{"formula": "CuGaSc", "sg": "P-6m2", "xc": "DFT-r2SCAN", "volume [Å³ per atom]": 16}
{"formula": "La3O2N", "sg": "Fddd", "xc": "DFT-r2SCAN", "volume [Å³ per atom]": 18}
{"formula": "Au3CuGe4La2", "sg": "P-4m2", "xc": "DFT-r2SCAN", "volume [Å³ per atom]": 20}
{"formula": "NiRhW", "sg": "Imm2", "xc": "DFT-r2SCAN", "volume [Å³ per atom]": 13}
{"formula": "SrY7", "sg": "Fm-3m", "xc": "DFT-r2SCAN", "volume [Å³ per atom]": 36}
{"formula": "LaPd2Y", "sg": "Amm2", "xc": "DFT-r2SCAN", "volume [Å³ per atom]": 24}
{"formula": "AgK3S2", "sg": "R-3c", "xc": "r2SCAN+rVV10", "volume [Å³ per atom]": 31}
{"formula": "AcNaOSe", "sg": "P4/nmm", "xc": "DFT-r2SCAN", "volume [Å³ per atom]": 23}